DFT results

B2 MgSc in Pm-3m / CHGNet 0.3.0 (machine-learned potential) / bulk elastic modulus: 32 GPa
CuInTe<sub>2</sub> (copper indium telluride) in R3m, +1.6% biaxial strain in (0001), no Poisson relaxation / PBEsol / avg. NN distance r<sub>NN</sub>: 2.641 angstrom / d<sub>min</sub>(Te–first shell): 2.590 angstrom / maximum first-shell Te–neighbour separation r<sub>max</sub>: 2.877 angstrom